formula & space group & system & functional & remark & lowest optical phonon at the zone centre (negative if imaginary) [cm⁻¹] \\
\hline
MgMoO₄ & C2/c & - & rVV10 & - & 97.60 \\
TiPd₂Co & P4/mmm & - & MACE-MPA-0 (machine-learned potential) & - & 130.0 \\
Mn₆ZnSn & P6̄m2 & - & PET-OMat-S (machine-learned potential) & not the ground state & 94.46 \\
VPd5As & P4/mmm & - & GGA-PBEsol & - & 99.20 \\
Co₄AgFe & Pmm2 & - & GGA-PBEsol & - & 82.15 \\
NbRh₂ & Fd3̄m & - & PET-OMat-S (machine-learned potential) & - & -101.6 \\
Pu2O2S & P-3m1 & - & GGA-PBEsol & - & 80.51 \\
Ba₄Hf₃TiO₁₂ & Amm2 & - & SevenNet-l3i5 (machine-learned potential) & - & 56.44 \\
LiCuN & Pmn2₁ & - & SevenNet-0 (machine-learned potential) & doubtful: it relaxed to a cell whose proportions differ from the given one's by over 8% & 99.06 \\
AgScS₂ & P3m1 & - & PET-OMat-S (machine-learned potential) & - & 45.53 \\
AuZn₂Sn & P4/mmm & - & GGA-PBEsol & - & -28.16 \\
C2H7N3O2 & P-1 & at 4 GPa & rVV10 & - & 88.23 \\